Calculated properties

Al3AsSb2 (P3m1), +1.5% biaxial strain in the (11-20) plane by PBE0 (remark: doubtful: it includes the strain energy of another functional's geometry) => strain-induced change in total energy 10.02 meV per atom
GeSiO4 (P321), -2.4% biaxial strain in the (0001) plane by rigid-ion Morse (force field) => strain-induced change in total energy 8.316 meV per atom, average in-plane stress (σ$_{xx}$ + σ$_{yy}$)/2 (tensile > 0) -2.549 GPa
orthorhombic ordered Hf$_{0.25}$Zr$_{0.25}$Ti$_{0.5}$S$_{2}$ (Cmm2), ε$_{biax}$ = -1% in the (001) plane by GFN1-xTB (tight binding) => strain-induced change in total energy 1.700 meV per atom, average in-plane stress (σ$_{xx}$ + σ$_{yy}$)/2 (tensile > 0) -1.345 GPa
Ga2AlPAs2 (Imm2), +1% biaxial strain in the (001) plane by GFN1-xTB (tight binding) => strain-induced change in total energy 1.276 meV per atom, average in-plane stress (σ$_{xx}$ + σ$_{yy}$)/2 (tensile > 0) 0.877 GPa
orthorhombic CaPtGa (Pnma), uniaxial [100] strain of +2%, laterally clamped by PET-OMat-S (machine-learned potential) => strain-induced change in total energy 2.723 meV per atom, tension-positive uniaxial stress 2.058 GPa
monoclinic Ba$_{2}$LaNbO$_{6}$ (C2/m), ε$_{biax}$ = -1% in the (100) plane by DFT-PBE => strain-induced change in total energy 2.794 meV per atom, average in-plane stress (σ$_{xx}$ + σ$_{yy}$)/2 (tensile > 0) -2.564 GPa
monoclinic TiVO$_{4}$ (Pc), +1.5% uniaxial strain parallel to [001] by MACE-MPA-0 (machine-learned potential) => strain-induced change in total energy 1.364 meV per atom, tension-positive uniaxial stress 2.798 GPa
orthorhombic Fe$_{8}$Co$_{5}$Pd$_{3}$ (Cmm2), ε$_{biax}$ = +3% in the (001) plane by DFT-PBE (remark: doubtful) => strain-induced change in total energy 17.21 meV per atom
sinoite (Si$_{2}$N$_{2}$O), +3% biaxial strain in (001), no Poisson relaxation by DFT-PBEsol (remark: doubtful) => strain-induced change in total energy 24.82 meV per atom
cubic AuCdSb (F$\bar{4}$3m), +1.2% uniaxial strain parallel to [001] by PET-OMat-S (machine-learned potential) => strain-induced change in total energy 0.146 meV per atom, tension-positive uniaxial stress 0.143 GPa
Mg2ZnO3 (P-3m1), +0.5% biaxial strain in the (11-20) plane by PET-MAD-S 1.6 (machine-learned potential) => strain-induced change in total energy 0.566 meV per atom, average in-plane stress (σ$_{xx}$ + σ$_{yy}$)/2 (tensile > 0) 1.839 GPa
artroeite (H$_{2}$PbAlO$_{2}$F$_{3}$), +2.4% biaxial strain in (001), no Poisson relaxation by DFT-PBE => strain-induced change in total energy 3.762 meV per atom, average in-plane stress (σ$_{xx}$ + σ$_{yy}$)/2 (tensile > 0) 2.100 GPa